bixbyite In$_2$O$_3$ (Ia$\bar{3}$, #206), germanium substitutional on indium, S6-symmetric In site, charge +1, no free-carrier scattering, 1e20 defects/cm³, 300 K, relaxation-time approximation
functional: r2SCAN + T-matrix and Boltzmann transport
remark: this method missed its lab check on dopants that give free carriers; the defect's scattering is probably a little low
ν at 50% cumulative κ$_L$: 1.5 THz
phonon mean free path (MFP) at which cumulative κ reaches 50% of the total: 120 nm

3C-SiC, zinc substitutional on silicon, charge -2, no free-carrier scattering, 1e20 defects/cm³, 300 K, relaxation-time approximation
functional: HSE06 (partly with r2SCAN force constants) + T-matrix and Boltzmann transport
remark: the same calculation in r2SCAN missed its lab check on dopants that give free carriers; the defect's scattering is probably a little low; may not be converged in the phonon mesh
ν at 50% cumulative κ$_L$: 2.4 THz
phonon mean free path (MFP) at which cumulative κ reaches 50% of the total: 1800 nm

w-AlN, interstitial magnesium atom, charge +2, no free-carrier scattering, 1e20 defects/cm³, 300 K, relaxation-time approximation
functional: PBEsol (partly with r2SCAN force constants) + T-matrix and Boltzmann transport
remark: the same calculation in r2SCAN missed its lab check on dopants that give free carriers; the defect's scattering is probably a little low
ν at 50% cumulative κ$_L$: 3.3 THz
phonon mean free path (MFP) at which cumulative κ reaches 50% of the total: 580 nm

rhombohedral ZnInGaO$_4$ (R3m, #160), nitrogen substitutional on oxygen, ordered model, (3 Ga + 1 Zn)-coordinated O site, charge -1, no free-carrier scattering, 1e20 defects/cm³, 300 K, relaxation-time approximation
functional: PBEsol (partly with r2SCAN force constants) + T-matrix and Boltzmann transport
remark: the same calculation in r2SCAN missed its lab check on dopants that give free carriers; the defect's scattering is probably a little low; the real, disordered material conducts heat much less well
ν at 50% cumulative κ$_L$: 1.6 THz
phonon mean free path (MFP) at which cumulative κ reaches 50% of the total: 190 nm

zinc-blende AlAs (F$\bar{4}$3m, #216), interstitial oxygen atom, charge -2, no free-carrier scattering, 1e20 defects/cm³, 300 K, relaxation-time approximation
functional: HSE06 (partly with r2SCAN force constants) + T-matrix and Boltzmann transport
remark: the same calculation in r2SCAN missed its lab check on dopants that give free carriers; the defect's scattering is probably a little low
ν at 50% cumulative κ$_L$: 1.5 THz
phonon mean free path (MFP) at which cumulative κ reaches 50% of the total: 440 nm

diamond cubic Si, interstitial boron atom, charge +1, no free-carrier scattering, 1e20 defects/cm³, 300 K, relaxation-time approximation
functional: PBEsol (partly with r2SCAN force constants) + T-matrix and Boltzmann transport
remark: the same calculation in r2SCAN missed its lab check on dopants that give free carriers; from a small supercell, whose images affect the defect strongly
ν at 50% cumulative κ$_L$: 1.7 THz
phonon mean free path (MFP) at which cumulative κ reaches 50% of the total: 1400 nm

m-ZrO$_2$, antimony substitutional on zirconium, charge +1, no free-carrier scattering, 1e20 defects/cm³, 300 K, relaxation-time approximation
functional: PBEsol (partly with r2SCAN force constants) + T-matrix and Boltzmann transport
remark: the same calculation in r2SCAN missed its lab check on dopants that give free carriers; the defect's scattering is probably a little low; the host's anharmonic force constants fit less well than usual
ν at 50% cumulative κ$_L$: 3.0 THz
phonon mean free path (MFP) at which cumulative κ reaches 50% of the total: 17 nm

diamond (C), manganese substitutional, charge +1, 2 unpaired electrons, no free-carrier scattering, 1e20 defects/cm³, 300 K, relaxation-time approximation
functional: r2SCAN + T-matrix and Boltzmann transport
remark: this method missed its lab check on dopants that give free carriers; leaves out scattering by the defect's spin or reorientation
ν at 50% cumulative κ$_L$: 8.8 THz
phonon mean free path (MFP) at which cumulative κ reaches 50% of the total: 270 nm